In-Ga-Zn oxide (amorphous, 1:3:2 metal atomic ratio), O atom (bonded to 1 In and 2 Ga; 3.77 Å from the defect) at an O vacancy holding one H (charge -1; as H on metal; the missing O was bonded to 2 Ga and 1 Zn; nearest metals Ga at 1.5 Å, Ga at 1.6 Å, Zn at 2.0 Å, Ga at 3.5 Å and Zn at 3.5 Å) by DFT-r2SCAN (remark: not checked against measurements; a learned potential made the glass; metals trap two of the electrons, and in HSE06 such forms are almost never as stable as charge +1; without the cell's charged background, about 0.2 eV higher per unit of positive charge; with the core hole its sign may differ) → O 1s binding energy shift without final-state effects, relative to the O average in the defect-free film -0.38 eV, O 1s BE shift (initial state only, same atom, defective minus pristine) -0.34 eV